* A15 Nb3Si in Pm-3n, Pd substituting for Si, 1 in 8: r²SCAN substitution energy 0.94 eV
* BaSi4O9 in P-6c2: HSE calculated largest energy gap near the Fermi level 6.216 eV, calculated electronic gap between occupied and empty levels 6.216 eV
* HfNbO4 in #113, neutral hafnium vacancy, 24-atom cell, from the pure elements: HSE (remark: doubtful: it includes the strain energy of another functional's geometry) E_form 2.24 eV
* Pd2Au5Ag2, (001) film, about 8 Å thick (on the ordered crystal's own axes): rev-vdW-DF2 (remark: doubtful) density of states within about 0.2 eV of the Fermi energy 0.262 states/eV per atom
* GaAl5N6 in Amm2, neutral N vacancy (site 5 of 6), 48-atom cell: r²SCAN total spin magnetic moment of the cell 1 μ_B, largest on-site spin moment 0.051 μ_B
* As2HfNi2 in #164, platinum-on-nickel substitution, 1 in 12: GGA-PBEsol substitution energy 0.32 eV
* As2Cs4Zn(11-20) in #166, 6.2 Å film: HISS+SOC (remark: doubtful: it includes the strain energy of another functional's geometry) surface energy σ 0.15 J m⁻²
* CaHPZn in #166: r²SCAN cell volume per atom 16.6 A^3/atom
* Sb2SeTe2 in #2, neutral antimony vacancy (next to 1 Se and 5 Te), 30-atom cell, from the pure elements: r2SCAN+D4+SOC (remark: doubtful: it includes the strain energy of another functional's geometry) E_form 1.33 eV
* Rb2YScS4 in P-3m1, (11-20) surface, 7.8 Å film: HSE conduction band minimum below the vacuum level 1.69 eV
* GaMg3Sn4Sr2 in #115, neutral gallium-on-tin antisite (site 2 of 3), 30-atom cell: HISS (remark: doubtful) density of states within about 0.4 eV of the Fermi energy 0.222 states/eV per atom
* FeGa5Zr in #123: r2SCAN-L density of states within about 0.4 eV of the Fermi energy 0.400 states/eV per atom
* Al4CoIrNi2 in #25: MS-B86bl calculated Eg 0.00 eV
* CaNiO8Sc4 in #160, chlorine-on-oxygen substitution (next to 1 Ni and 3 Sc), 1 in 16: r²SCAN total spin magnetic moment of the cell 3 μ_B, largest on-site spin moment 1.665 μ_B
* IrTiV2 in #216, niobium-on-vanadium substitution (next to 4 Ti and 4 V), 1 in 16: BEEF-vdW density of states within about 0.4 eV of the Fermi energy 0.853 states/eV per atom
* Al5CuRu4, film, in (110) orientation,, about 9 Å thick ({310} on the underlying cubic axes), with Ir for the outermost Ru: BEEF-vdW density of states within about 0.2 eV of the Fermi energy 0.552 states/eV per atom
* CuFeO3SSr2(100) in #129, 3.8 Å film: GGA-PBEsol work function φ 3.77 eV
* AlCu2Ta(110) in #99, 6.0 Å film: HISS work function φ 4.35 eV
* yttrium selenide fluoride(10-10) in #194, 10.5 Å film: HSE calculated Eg 2.94 eV
* C2RhU2 in #139, silicon-on-carbon substitution, 1 in 10: DFT-LDA density of states within about 0.4 eV of the Fermi energy 1.796 states/eV per atom, spin polarization near EF 23.26 %, total spin magnetic moment of the cell 5.702 μ_B, largest on-site spin moment 0.934 μ_B
* pyrite-type magnesium dioxide, sodium-on-magnesium substitution, 1 in 16: r2SCAN+D3(BJ)-ATM total spin magnetic moment of the cell 1 μ_B, largest on-site spin moment 0.061 μ_B
* MoRh6Ti8W in #139: PET-MAD-S 1.6 (machine-learned potential) G_VRH 48.80 GPa, VRH-averaged elastic modulus E 133.1 GPa, maximum zone-centre phonon frequency ω_max of the modelled cell 285.8 1/cm, formation energy referenced to the P4/mmm phases of Ti4MoRh3 and Ti4WRh3 1.849 meV/atom, Poisson's ratio (Voigt–Reuss–Hill average) 0.364, longitudinal wave velocity of the polycrystalline aggregate 5.084 km s⁻¹
* Bi2La3Te(010) in #71, 9.8 Å film: r²SCAN (remark: doubtful) density of states within about 0.2 eV of the Fermi energy 0.353 states/eV per atom
* Mo3V3W2(100) in #71, 7.7 Å film: GGA-PBEsol density of states within about 0.2 eV of the Fermi energy 0.922 states/eV per atom